Calculated properties

Q: What does RPBE give for Si diffusion along the coincidence interface of Cu(111) with bcc Ta(110) (heterointerface cell of 14:10 surface cells at 10.2°, Ta lattice strained to fit by 3.1% and -2.7%) (remark: the same calculation in r2SCAN missed its lab check; an idealized interface)?
A: The substitutional silicon energy relative to the most stable silicon state there is 0.00 eV, the relative energy of the substitutional Si–vacancy pair on Cu sites, referenced to the most stable Si state there is 0.43 eV and the energy difference between the Si interstitial or interstitialcy and the most stable state of Si there is 0.76 eV.

Task: estimate the PBEsol result for diffusion of Si along the Σ9 (114)[11̄0] symmetric tilt grain boundary of fcc Rh (remark: the same calculation in r2SCAN missed its lab check).
Answer: substitutional silicon energy relative to the most stable silicon state there 0.00 eV, relative energy of the substitutional Si–vacancy pair on Rh sites, referenced to the most stable Si state there 1.13 eV and energy difference between the Si interstitial or interstitialcy and the most stable state of Si there 1.83 eV